r²SCAN+rVV10 gives cubic Tm3InN [Pm-3m, cubic] a width of the clear window above the lowest plasmon of 0.42 eV, a width of the hyperbolic range of photon energy of 0.00 eV, a chroma C* of 4, a lightness L* of 77.7, a redness a* of -1 and a yellowness b* of 4.
r²SCAN predicts that hexagonal Ca2PtGe3 [P6/mmm, hexagonal] has a width of the clear window above the lowest plasmon of 0.31 eV, a width of the hyperbolic range of photon energy of 0.00 eV, a chroma C* of 6, a lightness L* of 72.8, a redness a* of -6 and a yellowness b* of 0.0.
r²SCAN predicts that orthorhombic ordered Zr0.25Ti0.75N [Cmmm, orthorhombic] has a width of the clear window above the lowest plasmon of 0.00 eV, a width of the hyperbolic range of photon energy of 0.00 eV, a chroma C* of 49, a lightness L* of 88.9, a redness a* of -6 and a yellowness b* of 49.
r²SCAN gives orthorhombic LaSc2S4 [Cmcm, orthorhombic] a width of the clear window above the lowest plasmon of 0.00 eV, a width of the hyperbolic range of photon energy of 0.23 eV, a chroma C* of 11, a lightness L* of 47.7, a redness a* of -3 and a yellowness b* of -11.
r²SCAN gives Sr3Pd2P3 [P-62m] a width of the clear window above the lowest plasmon of 0.00 eV, a width of the hyperbolic range of photon energy of 0.58 eV, a chroma C* of 12, a lightness L* of 61, a redness a* of -7 and a yellowness b* of -9.
r²SCAN+rVV10 gives tetragonal TlSr4O5 [I4/m, tetragonal] a width of the clear window above the lowest plasmon of 0.53 eV, a width of the hyperbolic range of photon energy of 0.91 eV, a chroma C* of 12, a lightness L* of 55, a redness a* of -8 and a yellowness b* of 9.
r²SCAN+rVV10 gives monoclinic MgZr5N6 [C2/m, monoclinic] a width of the clear window above the lowest plasmon of 0.02 eV, a width of the hyperbolic range of photon energy of 0.00 eV, a chroma C* of 52, a lightness L* of 88, a redness a* of -9 and a yellowness b* of 51.
r²SCAN predicts that rhombohedral ordered Zr0.75Ti0.25N [R-3m, rhombohedral] has a width of the clear window above the lowest plasmon of 0.00 eV, a width of the hyperbolic range of photon energy of 0.00 eV, a chroma C* of 17, a lightness L* of 94, a redness a* of -3 and a yellowness b* of 17.